Calculated properties

Formula & Method & Specific resistance AR [fΩ m²] \\
\hline
O-segregated Σ3(111) Cu GB (3-fold cell, interstitial site 3) & r2SCAN (on a learned potential's structure, mesh ang: 28, transmission mesh ang: 130) & 1.805 \\
Σ11(113) grain boundary in molybdenum with sulfur occupying interstitial position 2 & r2SCAN (on a learned potential's structure, cutoff ev: 600, lead ang: 30, mesh ang: 28, transmission mesh ang: 130) & 1.030 \\